First-principles data

r²SCAN ΔSCF gives interstitial W in zinc-blende GaAs (F-43m) (charge 0, atom: Ga with 4 As at 2.41 to 2.50 Å and 1 W at 2.56 Å, 2.6 Å from the defect) (remark: such values missed their lab check, which had only other elements; one k-point can split like atoms by about 0.3 eV) a Ga 2p core-electron binding energy shift (ΔCEBE) relative to the pristine lattice of -0.20 eV, an initial-state contribution to the Ga 2p core-level shift relative to the perfect crystal of -0.09 eV and a screening contribution to the Ga 2p binding-energy shift with respect to the pristine crystal of -0.11 eV.

RPBE on rescaled r²SCAN geometries predicts that interstitial I in Rh (Fm-3m) (under 1 bar of I2, if no compound forms) (remark: not checked against measurements; the small cell strains the interstitial, raising its energy) has a log10 of the iodine solubility (atoms per host atom) at 100 °C of -112.7, a log10 of the iodine solubility (atoms per host atom) at 400 °C of -64.4 and a log10 of the iodine solubility (atoms per host atom) at 800 °C of -42.0.

r2SCAN meta-GGA gives Cu substituting for Al at the Σ3 (112)[1-10] symmetric tilt grain boundary in CsCl-type RhAl (substituting on the most compressed Al site, one solute atom per 0.87 nm²) (remark: not checked against measurements) a solute segregation energy, referenced to a substitutional site in bulk RhAl (negative values favour segregation) of 0.27 eV.

r2SCAN meta-GGA gives the jump of one host Hf atom into a neighboring Hf vacancy in Hf2Si (I4/mcm) (3.3 Å jump with fractional vector -0.31, 0, -0.5) (remark: not checked against measurements) a migration barrier of 3.25 eV.

HSE06 + Boltzmann transport with a constant relaxation time gives MoTe2 (P21/m) (r2SCAN structure, axes b < a < c) (remark: the same calculation in r2SCAN missed its lab check on Hall coefficients for a constant mean free path; without dispersion, so weakly bound layers or chains may lie too far apart; its Fermi surface is small, so slight doping could change this greatly; so anisotropic that a polycrystal's value can lie far from the mean) a directional mean of the ordinary Hall coefficient for ωcτ ≪ 1 at 295 K (RH < 0 for electrons) of -160 ×10⁻¹⁰ m³/C.

optB88-vdW//rev-vdW-DF2 gives the reaction Ni(EtCp)2* → Ni(cyclo[C(CHCH3)CHCHCHCH])(EtCp)* + H* on Al/Ni-terminated NiAl(110) precovered with 12.2 Al per nm² (1.64 nm² cell) (remark: the same calculation in rev-vdW-DF2 missed its lab check on clean surfaces' barriers; it binds differently on the clean surface) a transition-state destabilization relative to the clean surface, both energies referenced to the gas (positive = less stable) of -0.36 eV.

r²SCAN+rVV10 gives Al2O3/Si(001) interface with a nearby oxygen vacancy (0.2 Å into the amorphous Al2O3 from interface 1, the upper (001) face of Si against Al2O3, total charge 0, reaction: among the atoms of the O vacancy + H2, a step that breaks Si-Si, Al-O, O-Al, O-Al and H-H and forms Si-H, Si-H, Si-H and Al-H) (remark: one path at one site in one model; a more direct path may be much lower; not checked against measurements) an ETS − E(site⁰) − E(H2, gas) of 1.87 eV.

rev-vdW-DF2 gives the reaction Ti(HBr)N* → TiN* + HBr* on N/Ti-terminated TiN(100) (remark: this method missed its lab check; freeing the products takes more than this barrier; only an estimate, as no saddle converged; a reactant or product has no intact minimum) a forward activation barrier from the adsorbed reactant of 0.21 eV.

r²SCAN+rVV10 gives the short-circuited Pt/BaTiO3/Pt heterostructure (tetragonal P4mm film, all layers (001)-oriented) (17 cation planes thick, ending in TiO2, at -1% biaxial strain, fcc Pt strained to fit the film, abrupt single-domain model) (remark: not checked against measurements; sensitive to the k-mesh; carriers spilled into the film in r2SCAN+rVV10, so barriers and fields reflect a pinned band edge, not the interface) an out-of-plane electric field in the film (negative when opposite to the polarization) of -2.4 MV/cm.

r2SCAN meta-GGA predicts that an In atom (bonded to 6 O; 3.63 Å from the defect) at interstitial H (charge -1; as H on metal; nearest metals In at 1.9 Å, In at 1.9 Å, In at 2.8 Å, In at 3.0 Å and In at 3.3 Å) in amorphous ternary oxide containing indium and gallium in a mole ratio of 2 to 1 (remark: such values missed their lab check, which had only other elements; a learned potential made the glass; usually not the lowest form at this charge; includes a lasting rearrangement of the glass) has a ¹¹⁵In quadrupolar coupling constant C_Q of -163 MHz and a η (EFG) of 0.87.

ωB97X-D3(BJ) gives the gas-phase oxidative addition Rh(CH2CHCH2)(CO) + NH3 → RhH(CH2CHCH2)(NH2)(CO) a Hirshfeld partial charge on Rh in the reaction product of 0.36 e.

r²SCAN-D4//ωB97X-D3(BJ) gives the gas-phase oxidative addition MoCp2 + SiH4 → MoH(SiH3)Cp2 (remark: the same calculation in ωB97M-V missed its lab check on transition metals' reaction enthalpies) a ΔH_rxn at 298 K of -142.5 kJ mol⁻¹.

rev-vdW-DF2 on r²SCAN+rVV10 geometries gives one Ar atom in amorphous SiO2 of ordinary density, built by bond switching (remark: not checked against measurements; the glass is a bond-switching model) an incorporation energy at the lowest-energy site (relative to the isolated gas species, negative if bound, median of 5 supercells) of -0.22 eV.

DFT-LDA predicts that yttrium-doped TiO2 anatase (4 Y in place of titanium and 2 vacant oxygen sites in 8 formula units) (lowest arrangement found, stress-free, space group C2/c) (remark: not checked against measurements; the anatase cell is probably only metastable; the anatase cell is partly reconstructed) has a calculated Eg of 3.95 eV.

rev-vdW-DF2 predicts that CH3N(CH2)CH2CN(CH3)CH3 adsorbed on Co(0001) (remark: this method missed its lab check) has a ΔE_form with CH4, NH3 and H2 gases as the energy reference of 5.40 eV.

PBEsol on HSE06 geometries gives the point defect V_Sn in cassiterite (SnO2) (charge -2, spin 1, about Ci symmetry, nucleus: O with 3 Sn at 2.07 to 2.08 Å, 2.63 Å from the atom with the most spin, mean of 2 alike) (remark: this charge is never the stable one) a Fermi contact hyperfine coupling a_iso of ¹⁷O of -3.91 MHz, an axial component of the ¹⁷O hyperfine tensor, (A∥ − A_iso)/2 of -8.14 MHz, an e²qQ/h for ¹⁷O of 5.03 MHz and a local spin population from Voronoi analysis of 0.100 electrons.

ωB97X-D3(BJ) gives the transition state of the gas-phase ligand exchange VOCl3 + BH3 → VH(O)Cl2 + BH2Cl (singlet path, step 2 of 2) a magnitude of the imaginary vibrational frequency of 239 1/cm, a bond length d_V–B of the additional bond between the two reacting species of 2.31 Å, a Mayer bond order of the additional V–B bond between the two reactants of 0.36 and a total Hirshfeld charge of the reactant 1 fragment of 0.10 e.

r²SCAN on r²SCAN+rVV10 geometries predicts that C2/m β-Ga2O3 as a free-standing (100) film of 6 cation layers (indexed on a 12.2 × 3.0 × 5.8 Å cell, 2×1 cell, with 2 H2O taken up on each face per 35 Å² cell) (remark: not checked against measurements; sensitive to the arrangement of H) has an absolute vacuum-level difference between the two surfaces of 0.41 eV.

DFT (PBEsol) gives In-substituted polar orthorhombic ZrO2 with In on 6.25% of cation sites and 1.56% of the O sites vacant to compensate it ((001) film at +2% biaxial strain, one quasi-random Zr30In2O63 cell, single domain, axis 1 the long one and 3 along the polarization as counted from fluorite) (remark: not checked against measurements) a C11 of 243 GPa, a C22 of 337 GPa, a C33 of 332 GPa, a C23 of 108 GPa, a C13 of 78 GPa and a C12 of 79 GPa.

one-shot HSE06 on r²SCAN+rVV10 orbitals and geometries predicts that an unsupported 6-cation-layer (001) slab cleaved from ferroelectric o-HfO2 (Pca21) (polar axis c, with 1 × (O replaced by N on the positive face and O replaced by F on the negative face) per 26 Å² cell) (remark: not checked against measurements; rough, as the bare film leaves this phase) has an energy change from the bare film (per pair of charges put on the faces, taking up HF and NH3 and giving off H2O, negative if favorable) of 2.719 eV.

DD-PBE0 predicts that N occupying the oxygen site in amorphous 1:2:1 In-Ga-Zn oxide (at an O site originally bonded to Ga at 1.88 Å, Ga at 1.93 Å, Ga at 1.98 Å) (remark: a learned potential made the glass; not checked against measurements, and a related check on crystals missed; a single hole may be bound too weakly; one site in one model; includes a lasting rearrangement of the glass) has a trap depth Ec − Et (0/-1) of 1.66 eV and a trap level Et − Ev (0/-1) of 2.08 eV.

HSE06 + Boltzmann transport with a constant mean free path gives CaRh3B2 (P6/mmm, No. 191) (r2SCAN structure) (remark: the same calculation in r2SCAN missed its lab check) a single-band carrier concentration at 295 K from the absolute value of the mean RH of 2.22 ×10²² cm⁻³ and a Hall mobility at 295 K divided by the mean free path in nm of 1.13 cm²/(V s).

LAK on r²SCAN geometries predicts that an O atom (bonded to 1 In, 1 Ga and 1 Zn; 2.58 Å from the defect) at interstitial H (charge -1; as H on metal; nearest metals Zn at 1.6 Å, In at 1.8 Å, Zn at 3.0 Å, Ga at 3.2 Å and In at 3.3 Å) in InGaZnO4 (amorphous, quench rate = 270 K/ps) (remark: such values missed their lab check; a learned potential made the glass; usually not the lowest form at this charge; includes a lasting rearrangement of the glass) has a ¹⁷O QCC (C_Q) of 5.14 MHz.

optB88-vdW//rev-vdW-DF2 predicts that SiHCl* → SiH* + Cl* on Ni/Si-terminated NiSi(111) (remark: the same calculation in rev-vdW-DF2 missed its lab check) has a forward activation barrier from the adsorbed reactant of 0.36 eV.

ωB97M-V//ωB97X-D3(BJ) gives the gas-phase dissociative electron attachment e⁻ + TeF4 → TeF3⁻ + F (remark: not checked against measurements) a thermochemical threshold Eth(0 K) of 1.30 eV.

r²SCAN+rVV10//rev-vdW-DF2 predicts that the elementary step SiH3N(C(CH3)(NCH3))(CH3)* → SiH2N(C(CH3)(NCH3))(CH3)* + H* on the (111) surface of iridium (remark: the same calculation in rev-vdW-DF2 missed its lab check; it probably has a faster way to split; no saddle, as the path falls straight to the products; a reactant or product has no intact minimum; further bonds break past the saddle) has an energy of the highest point on the proposed path relative to the gas-phase reactant of -4.28 eV.

RPBE + defect scattering theory gives off-center N on the Al site in IrAl (Pm-3m, No. 221) (remark: not checked against measurements) a dρ_0/dc (c → 0) of 45.8 μΩ cm per at.%.

rev-vdW-DF2 gives the reaction Ru(cymene)(chd)* + O* → Ru(cyclo[C(C(CH3)2)CHCHC(CH3)CHCH])(chd)* + OH* on Ru(10-11) (chd: 1,3-cyclohexadiene, cymene: p-cymene) (remark: this method missed its lab check) an activation energy Ea (reference: reactants adsorbed separately) of 1.40 eV.

PBE0-D3(BJ)/SMD//B3LYP-D4 predicts that the aqueous reaction H2O + SiF3(OGe(OH)3) → SiF3(OH) + Ge(OH)4 (undissociated molecules at 1 mol/L in pure water, no explicit solvent) (remark: checked against only a few measurements) has a reaction Gibbs energy ΔrG at 25 °C of -3.8 kJ mol⁻¹.

RPBE//rev-vdW-DF2 gives an adlayer of SiF on Si-terminated C54-TiSi2(111) (1.36 nm² cell) (remark: not checked against measurements; the surface itself rearranges) an average formation energy per adsorbate at a coverage of 11.7 nm⁻², relative to gas-phase HF, SiH4 and H2 of -0.74 eV.

HSE06 hybrid DFT gives the P_Si-H_i complex in β-Si3N4 (charge -1, spin 1/2, about C1 symmetry, nucleus: H with 1 N at 1.02 Å, part of the defect, 2.65 Å from the atom with the most spin) (remark: this charge is never the stable one) a ¹H isotropic hyperfine coupling constant of -0.04 MHz, an electron–nuclear dipolar coupling A_dip of ¹H (A∥ = A_iso + 2A_dip) of 2.20 MHz and a local spin population from Voronoi analysis of 0.002 electrons.

PBE0-D3(BJ) gives the gas-phase reaction Ru(EtCp)Me(CO)2 + NH3 → RuMe(NH2)(CO)2 + EtCpH (remark: not checked against measurements) an enthalpy of reaction at 298 K of 206.5 kJ mol⁻¹ and a reaction entropy at a temperature of 298 K and a pressure of 1 bar of 51 J/(mol K).